Simulation summary

AgCuAu2 in P4/mmm / PBE / lowest zone-centre optic mode frequency (negative when imaginary) 64.05 1/cm
GeI4 in P-43m, on the lattice of SnI4 / r2SCAN+D3(BJ) / lowest zone-centre optic mode frequency (negative when imaginary) 38.82 1/cm